## Al4 Ca1 in I4/mmm, #139, Ca vacancy
RPBE + dilute-defect thermodynamics with r2SCAN vibrations results
remark: the same calculation in r2SCAN missed its lab check on diffusion in compounds
lg cd at thermal equilibrium, 400 °C, stoichiometric material, cd per lattice site: -6.4
base-10 logarithm of the equilibrium number of defects per lattice site at 400 °C in off-stoichiometric material with 0.2 at.% excess aluminum: -4.2
base-10 logarithm of the equilibrium number of defects per lattice site at 400 °C in off-stoichiometric material with 0.2 at.% excess calcium: -17.0

## vanadium disilicide in P6222, #180, Si self-interstitial, non-split, open-site interstitial, lowest E_f of those found
PBEsol + dilute-defect thermodynamics with r2SCAN vibrations results
remark: not checked against measurements
lg cd at thermal equilibrium, 400 °C, stoichiometric material, cd per lattice site: -32.7
base-10 logarithm of the equilibrium number of defects per lattice site at 400 °C in off-stoichiometric material with 0.2 at.% excess silicon: -26.7
base-10 logarithm of the equilibrium number of defects per lattice site at 400 °C in off-stoichiometric material with 0.2 at.% excess vanadium: -36.8